a free-standing (001) slab of monoclinic (P21/c) HfO2 with 6 cation layers (ε_xx = ε_yy = -1.5%, clean slab) was studied in HSE06 on r2SCAN+rVV10 geometries (remark: not checked against measurements; the k-mesh can miss a band edge), where its mean electron affinity χ of the two faces, referenced to the bulk conduction band minimum equals 2.96 eV.
A C atom (in C6H16N, which has no bond to the surface; bonded to 2 H, N and C; one of 3 alike) of reacted NEt3 (turned into C6H16N (with H from the slab, with no bond to the surface)) on Ru(0001) with 1 ML of H in fcc sites (areal coverage of 0.99 per square nanometer) was studied in RPBE ΔSCF on r2SCAN+rVV10 geometries (remark: its lab check passed, but had no case like this; other products may be lower; the hole is probably overscreened in this small cell; a charge-transfer final state, so the main line may lie higher), where its C 1s core-electron binding energy (CEBE) from E_F on a scale anchored to one measured line equals 287.67 eV.
Within r2SCAN+rVV10, the reaction BH2* → BH* + H* (decomposition of an adsorbed fragment; the group's H moves to a surface Si atom that is three or more bonds from its site, and its B atom bonds to a surface Si atom that is two bonds from its site) at the two atoms of one dimer (Si-BH2 and Si-H) on otherwise clean Si(001)-2×1, strained by −1.5% in its plane (2.29 nm² cell) (remark: a state with two lone dangling bonds may have a lower, spin-polarized form; the surface rearranged as it relaxed) is found to have a d(H-Si) of the new bond, product of 1.49 Å and a d(B-Si) of the new bond, product of 1.99 Å.
Ti migration by the vacancy mechanism in Ta2N (P-31m) (on Ta's site, paired with a vacancy of Ta) was studied in RPBE on r2SCAN geometries (remark: not checked against measurements), where its impurity–vacancy binding energy (positive if attractive) equals -0.01 eV.
Within r2SCAN+rVV10, an adatom of Cl on free-standing monolayer GeS (puckered) is found to have a ground-state charge for electron chemical potential at midgap of -1 e.
the gas-phase reaction RuOF3 → RuF3 + O was studied in a collision-limit estimate on r2SCAN-D4//PBE0-D3(BJ) with Lindemann falloff (remark: not checked against measurements), where its log10 of the upper limit to the rate constant in s⁻¹ at 300 °C in 100 Pa of N2 equals -23.1.
O3SrTi (Pm-3m, cubic) (cubic perovskite structure, relaxed shear deformation along [110] on (001)) was studied in r²SCAN (remark: not checked against measurements; in r2SCAN the structure is unstable, or nearly so, even before it's strained; earlier instabilities weren't tested), where its engineering shear strain γ_m corresponding to the stress maximum equals 35 %.
Within transition-state theory on HSE06-D3(BJ)//r2SCAN+rVV10, H2 adsorbed on a full inhibitor layer of methanesulfonic acid (bound by MeSO3H + OH* → CH3SO3* + H2O; 3.4 per nm²) on a-SiO2 with a surface OH coverage of 4.1 per nm² (surface cell area 1.45 nm², p = 10 Pa) (remark: r2SCAN+rVV10 missed its lab check on layers' densities and losses; one patch of a glass that a learned potential made; the slab has a lower form) is found to have a log10 θ_eq of the intact molecule at 250 °C, neglecting reactions of -7.3.
Mg at the Σ5 symmetric tilt GB in bcc Mo with boundary plane (210) and tilt axis [001] (with 1.13 solute atoms per square nanometre) was studied in r²SCAN (remark: this method missed its lab check), where its most negative segregation energy among the sites, from the most stable site in bulk Mo (negative = attractive) equals -0.64 eV.
Ta(NtBu)(NEt2)3 adsorbed on a free monolayer of MoS2 (molecular adsorption, coverage 0.72 nm⁻²) was studied in r2SCAN+rVV10 (remark: not checked against measurements), where its E_slab+ads − E_slab − E_ads,free equals -1.03 eV.
HfCl4* → HfCl3* + Cl* on Hf/N-terminated HfN(100) was studied in harmonic transition-state theory on r2SCAN+rVV10//rev-vdW-DF2 (remark: the same calculation in rev-vdW-DF2 missed its lab check on barriers; the program warned about an electronic state), where its log10 of the forward rate coefficient in s⁻¹ at 200 °C equals 0.7, its log10 of the forward rate coefficient in s⁻¹ at 300 °C equals 2.9, its log10 of the forward rate coefficient in s⁻¹ at 400 °C equals 4.4, its log₁₀(k_−1/s⁻¹), reverse step, per site with θ = 1 for each reacting adsorbate, T = 300 °C equals 7.6 and its log10 of the reactive uptake coefficient per gas-surface collision at T = 300 °C equals 0.0.
The band of the bend of OH bonded to two Al (mixed with the bend of OH bonded to two Al and Hf; the lower in wavenumber of 2 such; 3 modes per cell) at the reacting site after the step O-H* + HfI4 → O-HfI3* + HI on α-Al2O3(0001) (hydroxylated, bridging OH: 15.3 nm⁻²) (1.4 nm² per periodic cell) was studied in rev-vdW-DF2 (remark: such values missed their lab check in r2SCAN+rVV10; the product may have lower forms), where its ω_harm (intensity-weighted mean) equals 821 cm⁻¹.